{"formula": "zincblende boron nitride", "case": "C_B–C_B", "xc": "r²SCAN", "remark": "some electrons of C_B–C_B(-4) may be the host's own; C_B–C_B(-4) may not be converged", "transition level ε(0/−4) measured from the VBM [eV]": 4.91}
{"formula": "rhombohedral CdInSbTe", "sg": "R3m", "case": "Cd_In", "xc": "r2SCAN+rVV10 with HSE06 band edges", "transition level ε(0/−1) measured from the VBM [eV]": 0.03, "transition level ε(0/−1) measured down from the CBM [eV]": 0.78}
{"formula": "rhombohedral Ba2MgC6O6N6", "sg": "R-3", "case": "V_O", "xc": "HSE", "remark": "further charges may be stable", "transition level ε(+2/+1) measured from the VBM [eV]": 0.66, "transition level ε(+2/+1) measured down from the CBM [eV]": 5.03, "transition level ε(+1/0) measured from the VBM [eV]": 2.26, "transition level ε(+1/0) measured down from the CBM [eV]": 3.43, "transition level ε(0/−1) measured from the VBM [eV]": 5.33, "transition level ε(0/−1) measured down from the CBM [eV]": 0.36}
{"formula": "trigonal Hf2N2S", "sg": "P-3m1", "case": "Hf_i", "xc": "HSE", "remark": "further charges may be stable", "transition level ε(+4/+3) measured from the VBM [eV]": 0.51, "transition level ε(+4/+3) measured down from the CBM [eV]": 1.26, "transition level ε(+3/+2) measured from the VBM [eV]": 0.61, "transition level ε(+3/+2) measured down from the CBM [eV]": 1.15, "transition level ε(+2/0) measured from the VBM [eV]": 1.39, "transition level ε(+2/0) measured down from the CBM [eV]": 0.38}
{"formula": "BaGeTeO6", "sg": "P312", "case": "interstitial H", "xc": "HSE", "transition level ε(+1/−1) measured from the VBM [eV]": 4.03, "transition level ε(+1/−1) measured down from the CBM [eV]": 1.00}
{"formula": "rhombohedral Sc6MoO12", "sg": "R-3", "case": "Mo_i", "xc": "HSE", "transition level ε(+6/+5) measured from the VBM [eV]": 1.84, "transition level ε(+6/+5) measured down from the CBM [eV]": 1.95, "transition level ε(+5/+4) measured from the VBM [eV]": 2.22, "transition level ε(+5/+4) measured down from the CBM [eV]": 1.58, "transition level ε(+4/+3) measured from the VBM [eV]": 2.51, "transition level ε(+4/+3) measured down from the CBM [eV]": 1.29}
{"formula": "tetragonal neodymium oxide chloride", "sg": "P4/nmm", "case": "C_O", "xc": "HSE", "remark": "further charges may be stable; 4f levels left out", "transition level ε(−1/−2) measured from the VBM [eV]": 3.82, "transition level ε(−1/−2) measured down from the CBM [eV]": 2.25}
{"formula": "tetragonal ordered Mg0.25Cd0.75Te", "sg": "I-42m", "case": "Li_Cd, site 2b at 0 0 0.5", "xc": "r2SCAN+rVV10 with HSE06 band edges", "transition level ε(0/−1) measured from the VBM [eV]": 0.10, "transition level ε(0/−1) measured down from the CBM [eV]": 1.91}
{"formula": "tetragonal RbNaS", "sg": "P4/nmm", "case": "Na_i", "xc": "r2SCAN+rVV10 with HSE06 band edges", "transition level ε(+1/0) measured from the VBM [eV]": 3.39, "transition level ε(+1/0) measured down from the CBM [eV]": 0.08}
{"formula": "orthorhombic Ta2Pt3Se8", "sg": "Pbam", "case": "Ta_Pt, site 2a at 0 0 0", "xc": "r2SCAN with HSE06 band edges", "transition level ε(+3/+2) measured from the VBM [eV]": 0.11, "transition level ε(+3/+2) measured down from the CBM [eV]": 1.06, "transition level ε(+2/+1) measured from the VBM [eV]": 0.56, "transition level ε(+2/+1) measured down from the CBM [eV]": 0.61, "transition level ε(+1/0) measured from the VBM [eV]": 1.13, "transition level ε(+1/0) measured down from the CBM [eV]": 0.04}
{"formula": "rhombohedral Sr2O(CN2)", "sg": "R-3m", "case": "V_O", "xc": "HSE", "remark": "further charges may be stable", "transition level ε(+2/+1) measured from the VBM [eV]": 1.77, "transition level ε(+2/+1) measured down from the CBM [eV]": 3.14, "transition level ε(+1/0) measured from the VBM [eV]": 3.24, "transition level ε(+1/0) measured down from the CBM [eV]": 1.67}
{"formula": "orthorhombic La4SiO8", "sg": "Pnma", "case": "La_i", "xc": "r2SCAN with HSE06 band edges", "remark": "further charges may be stable", "transition level ε(+4/+3) measured from the VBM [eV]": 0.28, "transition level ε(+4/+3) measured down from the CBM [eV]": 5.42, "transition level ε(+3/+2) measured from the VBM [eV]": 3.91, "transition level ε(+3/+2) measured down from the CBM [eV]": 1.79}
{"formula": "monoclinic gallia", "case": "Al_Ga–N_O", "xc": "HSE", "remark": "Al_Ga–N_O(+4) has rearranged away from the named sites; Al_Ga–N_O(+3) has rearranged away from the named sites; the host may rearrange around Al_Ga–N_O(+4)", "transition level ε(+4/+3) measured from the VBM [eV]": 1.00, "transition level ε(+4/+3) measured down from the CBM [eV]": 3.19}
{"formula": "gallium(III) nitride", "case": "Be_Ga–Ca_Ga", "xc": "HSE", "transition level ε(0/−1) measured from the VBM [eV]": 0.82, "transition level ε(0/−1) measured down from the CBM [eV]": 2.38, "transition level ε(−1/−2) measured from the VBM [eV]": 1.41, "transition level ε(−1/−2) measured down from the CBM [eV]": 1.79}
{"formula": "reidite (zirconium orthosilicate)", "sg": "I41/a", "case": "Mn_Zr", "xc": "HSE", "transition level ε(+2/+1) measured from the VBM [eV]": 0.28, "transition level ε(+2/+1) measured down from the CBM [eV]": 5.70, "transition level ε(+1/0) measured from the VBM [eV]": 0.39, "transition level ε(+1/0) measured down from the CBM [eV]": 5.59, "transition level ε(0/−1) measured from the VBM [eV]": 1.08, "transition level ε(0/−1) measured down from the CBM [eV]": 4.90}
{"formula": "3C-SiC", "sg": "F-43m", "case": "vacancy of C next to a vacancy of Si", "xc": "HSE", "transition level ε(+1/0) measured from the VBM [eV]": 1.13, "transition level ε(+1/0) measured down from the CBM [eV]": 1.10, "transition level ε(0/−1) measured from the VBM [eV]": 2.11, "transition level ε(0/−1) measured down from the CBM [eV]": 0.12}